1. NbCu (P4/mmm): DFT (PBEsol) reflectance (589 nm) 55.63 %, 589 nm refractive index 2.831, extinction coefficient at 589 nm 3.293, 193 nm refractive index 1.553, extinction coefficient at 193 nm 2.216
2. HfCuSn (Pnma): DFT (PBEsol) reflectance (589 nm) 47.74 %, 589 nm refractive index 3.515, extinction coefficient at 589 nm 2.553, 193 nm refractive index 1.442, extinction coefficient at 193 nm 2.674
3. β-HgS (F-43m, No. 216): DFT-LDA reflectance (589 nm) 30.07 %, 589 nm refractive index 3.152, extinction coefficient at 589 nm 0.890, 193 nm refractive index 2.146, extinction coefficient at 193 nm 1.314 [expt.: refractive index = 3.37 (at 589 nm, cation coordination 4, mean if anisotropic)]
4. Au2CdGeS4 (Pmn21, No. 31): PBE0 reflectance (589 nm) 19.63 %, 589 nm refractive index 2.591, 193 nm refractive index 2.518, extinction coefficient at 193 nm 1.693
5. Hf6Bi2P (P-62m, No. 189): DFT-LDA reflectance (589 nm) 58.13 %, 589 nm refractive index 3.293, extinction coefficient at 589 nm 3.609, 193 nm refractive index 1.932, extinction coefficient at 193 nm 2.353
6. In2TeO6 (Cmce), on the lattice of Bi2TeO6: r2SCAN meta-GGA reflectance (589 nm) 16.37 %, 589 nm refractive index 2.306, extinction coefficient at 589 nm 0.317, 193 nm refractive index 2.040, extinction coefficient at 193 nm 0.688
7. TiW3S6Se2 (R-3m, No. 166): TASK reflectance (589 nm) 29.30 %, 589 nm refractive index 1.760, extinction coefficient at 589 nm 1.530, 193 nm refractive index 2.091, extinction coefficient at 193 nm 1.936
8. RePd6Au2 (C2/m, No. 12), -0.5% biaxial strain in the (010) plane: DFT (PBEsol) reflectance (589 nm) 69.64 %, 589 nm refractive index 2.820, extinction coefficient at 589 nm 4.750, 193 nm refractive index 1.145, extinction coefficient at 193 nm 1.656
9. CeSF (P4/nmm, No. 129): r2SCAN meta-GGA reflectance (589 nm) 19.20 %, 589 nm refractive index 2.559, extinction coefficient at 589 nm 0.050, 193 nm refractive index 2.793, extinction coefficient at 193 nm 1.357 [expt.: refractive index = 2.03 (tetragonal, PbFCl type, least principal value, immersion)]
10. PtSbS (P213), at 6 GPa: DFT (PBEsol) reflectance (589 nm) 40.96 %, extinction coefficient at 193 nm 2.210
11. 18R-ZnS (R3m, No. 160): DFT (PBEsol) reflectance (589 nm) 22.51 %, 589 nm refractive index 2.805, 193 nm refractive index 2.319, extinction coefficient at 193 nm 2.228 [expt.: ZnS (cubic, F-43m): refractive index = 2.35 (at 633 nm, bulk, mean index)]
12. Pd5ZnBi (P4/mmm, No. 123), +1% biaxial strain in the (001) plane: r2SCAN meta-GGA reflectance (589 nm) 65.01 %, 589 nm refractive index 2.538, extinction coefficient at 589 nm 4.062, 193 nm refractive index 1.188, extinction coefficient at 193 nm 1.604
13. NiCu3 (Pmm2, No. 25): DFT (PBEsol) reflectance (589 nm) 65.04 %, 589 nm refractive index 2.199, extinction coefficient at 589 nm 3.863, 193 nm refractive index 1.072, extinction coefficient at 193 nm 1.682
14. Au2AgCu2In (P-6m2): r²SCAN-L reflectance (589 nm) 46.27 %, 589 nm refractive index 1.953, extinction coefficient at 589 nm 2.412, 193 nm refractive index 1.313, extinction coefficient at 193 nm 1.529
15. V4AlGa (Cmmm, No. 65): r2SCAN meta-GGA reflectance (589 nm) 51.26 %, 589 nm refractive index 3.939, 193 nm refractive index 1.798, extinction coefficient at 193 nm 2.314
16. Zr2MoSi2 (P4/mbm, No. 127), +5.4% shear strain between [110] and [001]: r2SCAN meta-GGA reflectance (589 nm) 53.13 %, 589 nm refractive index 3.708, extinction coefficient at 589 nm 3.079, 193 nm refractive index 2.321, extinction coefficient at 193 nm 2.145
17. SnTiSe4 (P-42c, No. 112): DFT-LDA reflectance (589 nm) 38.34 %, 589 nm refractive index 3.618, extinction coefficient at 589 nm 1.465, 193 nm refractive index 1.624, extinction coefficient at 193 nm 1.349
18. ZrNi5Ag2 (I4/mmm): r2SCAN meta-GGA reflectance (589 nm) 62.17 %, 589 nm refractive index 2.731, extinction coefficient at 589 nm 3.867, 193 nm refractive index 1.118, extinction coefficient at 193 nm 1.858
19. Ca2CoO3 (Immm, No. 71), on the lattice of Ca2MnO3: DFT (PBEsol) reflectance (589 nm) 21.92 %, 589 nm refractive index 2.755, extinction coefficient at 589 nm 0.122, 193 nm refractive index 1.956, extinction coefficient at 193 nm 0.900
20. NbGe7C8 (P3m1): revTPSS reflectance (589 nm) 30.92 %, 589 nm refractive index 3.475, extinction coefficient at 589 nm 0.311, 193 nm refractive index 2.846, extinction coefficient at 193 nm 2.816
21. UNi4Zn (F-43m, No. 216): DFT (PBEsol) reflectance (589 nm) 61.39 %, 589 nm refractive index 3.802, extinction coefficient at 589 nm 4.041, 193 nm refractive index 1.321, extinction coefficient at 193 nm 2.493
22. Hg2ZnSeTe2 (P3m1, No. 156): PBEsol+D3(BJ) reflectance (589 nm) 36.74 %, 589 nm refractive index 3.535, extinction coefficient at 589 nm 1.337, 193 nm refractive index 1.504, extinction coefficient at 193 nm 2.196
23. NdRh6Ge4 (P-6m2, No. 187), at 4 GPa: r2SCAN meta-GGA reflectance (589 nm) 52.85 %, 589 nm refractive index 3.398, extinction coefficient at 589 nm 3.079, 193 nm refractive index 1.833, extinction coefficient at 193 nm 1.980
24. B2Al3N3P2 (R3m, No. 160): r2SCAN meta-GGA reflectance (589 nm) 13.23 %, 589 nm refractive index 2.095, extinction coefficient at 589 nm 0.280, 193 nm refractive index 2.706, extinction coefficient at 193 nm 1.853
25. YPd2Sn2 (I4/mmm, No. 139): r2SCAN meta-GGA reflectance (589 nm) 43.16 %, 589 nm refractive index 1.989, extinction coefficient at 589 nm 2.250, 193 nm refractive index 1.462, extinction coefficient at 193 nm 1.852
26. CrSn2O6 (P42/mnm, No. 136), -0.8% uniaxial strain along [110]: DFT (PBEsol) reflectance (589 nm) 19.79 %, 589 nm refractive index 2.494, extinction coefficient at 589 nm 0.479, 193 nm refractive index 1.864, extinction coefficient at 193 nm 1.306
27. TaP (Cmcm), -2% biaxial strain in the (001) plane: r2SCAN meta-GGA reflectance (589 nm) 51.31 %, 589 nm refractive index 3.424, extinction coefficient at 589 nm 2.925, 193 nm refractive index 2.348, extinction coefficient at 193 nm 2.521
28. CoPt2Ni3Si6 (P4mm, No. 99), +0.5% uniaxial strain along [110]: r2SCAN meta-GGA reflectance (589 nm) 51.13 %, 589 nm refractive index 3.463, extinction coefficient at 589 nm 2.903, 193 nm refractive index 2.014, extinction coefficient at 193 nm 2.481
29. AgPtCuAl5 (P4mm), on the lattice of CoPtCuAl5: DFT (PBEsol) reflectance (589 nm) 75.04 %, 589 nm refractive index 2.756, extinction coefficient at 589 nm 5.482, 193 nm refractive index 0.994, extinction coefficient at 193 nm 1.915
30. Hf2S2SeTe (P21/m, No. 11), on the lattice of Pt2S2SeTe: BEEF-vdW reflectance (589 nm) 41.32 %, 589 nm refractive index 3.642, extinction coefficient at 589 nm 1.810, 193 nm refractive index 1.976, extinction coefficient at 193 nm 2.156
31. Ta3C (Cmcm, No. 63), on the lattice of V3C: DFT (PBEsol) reflectance (589 nm) 56.29 %, 589 nm refractive index 3.592, extinction coefficient at 589 nm 3.433, 193 nm refractive index 2.301, extinction coefficient at 193 nm 2.376
32. cubic antiperovskite Sr3SnO, -2% biaxial strain in the (001) plane: EV93 reflectance (589 nm) 35.32 %, 589 nm refractive index 3.220, extinction coefficient at 589 nm 1.451, 193 nm refractive index 0.926, extinction coefficient at 193 nm 1.401